crystal	space group	method	magnetic moment per atom [μB/atom]
LiTi$_2$In$_3$	P4/mmm	r²SCAN	0.0